When Tl3AlGa2Se4Te2 (space group Cm) is calculated with r2SCAN+D3(BJ), the energy of mixing from Tl3Ga3Se4Te2 and Tl3Al3Se4Te2 in the Cm structure is 2.701 meV/atom.